At the r2SCAN level, NiScSi₃ [Cmmm, #65] (face: (0 0 1), rich: Si) shows an E_surf of the most favourable (001) termination at the Si-rich extreme of 1.52 J m-2.